Calculated properties

amorphous Si3N4 with 4.3 F and 4.3 NH per nm², etch step (*N)2SiF2 + CH3F(g) → (*N)SiF3 + *N(CH3) (CH3F breaking the Si-N back bond; once the site has reacted with 1 HF), at the Si that starts bonded to F at 1.58, F at 1.58, N at 1.72 and N at 1.74 Å, whose 1.72 Å bond breaks, 1.16 nm² cell by transition-state theory on rev-vdW-DF2//r2SCAN+rVV10 (remark: r2SCAN+rVV10 missed its lab check on barriers; its edge-sharing tetrahedra may be unusually reactive; one patch of a glass that a learned potential made; one site of one small amorphous model; the surface is metastable, as it has a lower form) => log10 of the rate of crossing the barrier in s⁻¹ (from the gas at 1 Torr, per free site, 25 °C) -36.2, log10 of the rate of crossing the barrier in s⁻¹ (from the gas at 1 Torr, per free site, 250 °C) -19.8, log10 of the rate of crossing the barrier in s⁻¹ (from the gas at 1 Torr, per free site, 600 °C) -10.8, log10 of the rate constant of crossing the barrier in s⁻¹ (from the adsorbed state, 25 °C) -32.3, log10 of the rate constant of crossing the barrier in s⁻¹ (from the adsorbed state, 250 °C) -13.7, log10 of the rate constant of crossing the barrier in s⁻¹ (from the adsorbed state, 600 °C) -3.8